First-principles data

[r2SCAN+rVV10] Ti3NbAl4 in Pm: density of states N(E) averaged over approximately E_F ± 0.2 eV = 0.562 states/eV per atom